Calculated properties

Si(111) terminated with 1 ML Cl (one per top Si atom) and carrying an extra 3.5 Cl/nm², 1.15 nm² supercell by r²SCAN+rVV10 (remark: a rebuilt layer, which a real surface needn't reach; from a provisional projection) -> mean ICOHP in the starting surface of the silicon–silicon back bonds that remain intact, surface Si subsequently bonded to 1 added Cl -5.52 eV, final-state average ICOHP of the unbroken back bonds to Si of surface Si atoms having 1 added Cl neighbors -5.67 eV